## AuZn5 (P-62m), (0001) biaxial strain, ε = -1.5%
HSE06 results
remark: without LO-TO splitting
ω_max(Γ): 198 1/cm

## YAgIn5 (P4/mmm)
HSE06 results
remark: without LO-TO splitting
ω_max(Γ): 160 1/cm

## wurtz-stannite Cu2CdSiSe4, +3% strain applied along the [010] axis
SevenNet-l3i5 (machine-learned potential) results
remark: without LO-TO splitting
ω_max(Γ): 383 1/cm

## MgNi3S4 (P-43m), [001], [110] shear strain component = +3%
PET-OMat-S (machine-learned potential) results
remark: without LO-TO splitting
ω_max(Γ): 447 1/cm